Calculated properties

Calculations on Be1 Li1 Mg1 Sc1 Se5 Zn1 (No. 1) with r2SCAN meta-GGA yield a density of 4.41 g/cm³, an energy relative to competing phases of 47 meV per atom and an E_coh per atom of 3.86 eV per atom.
With r2SCAN+rVV10, we obtain for the (110) facet of Cr1 Rb4 Se4 (No. 137) an E_surf of 0.18 J m⁻².
Calculations on Hf5Sb3 (P63/mcm) with r2SCAN meta-GGA yield a mean atomic volume of 21.6 Å^3/atom.
With r2SCAN meta-GGA, we obtain for a neutral oxygen monovacancy (V_O) in Ag1 Bi2 O6 (No. 12) a net moment change per monovacancy (ΔM_vac) of 0.08 μ_B.
Calculations on Ge31MoTe8Se24 (Cm) with r2SCAN+rVV10 yield an incompressibility of 39 GPa.
With HSE06 hybrid DFT, we obtain for Ni2 Sb4 Te4 Th5 (No. 82) a calculated VBM–CBM gap of 0.42 eV.
With r2SCAN+U+rVV10, we obtain for CsGd3Cu2O6 (R-3m) a mean atomic volume of 16.9 Å^3/atom.
With r2SCAN meta-GGA, we obtain for Fe1 Mn3 (No. 47) a density of 6.92 g/cm³, an energy relative to competing phases of 40 meV per atom, an E_coh per atom of 3.55 eV per atom and a density of states at the Fermi energy of 0.66 per eV per atom.
With r2SCAN meta-GGA, we obtain for the (102) facet of Co2 Cu1 Hf1 In1 Sn2 Ta2 (No. 38) an E_surf of 1.07 J m⁻².
With r2SCAN meta-GGA, we obtain for half-Heusler HfIrBi (No. 216) a shear modulus G of 63 GPa and a Young's modulus of 165 GPa.
Calculations on Bi3 S6 Sb1 (No. 11) with an optimally tuned hybrid (PBE-based, with a spin-orbit correction) yield a calculated energy difference ΔE_g between the smallest direct and fundamental band gaps using the optimally tuned (OT) hybrid of 0.08 eV.
Calculations on the (110) facet of ordered AcAs0.25P0.75 (No. 221) with r2SCAN+rVV10 yield an E_surf of 1.09 J m⁻².
With r2SCAN meta-GGA, we obtain for the nitrogen interstitial (N_i) in Ga3 La2 (No. 63) a change in total magnetic moment of the cell on adding one N atom of 0.00 μ_B.
With HSE06 hybrid DFT, we obtain for Br12 Li1 Rh1 Sc6 (No. 148) a calculated minimum direct energy gap of 0.69 eV.
Calculations on Sm3IrIn5 (P-62m) with GGA-PBEsol yield an E_f of -0.60 eV per atom.
With r2SCAN meta-GGA, we obtain for Pb3 Rh8 Sc6 (No. 164) a shear modulus G of 54 GPa and a Young's modulus of 141 GPa.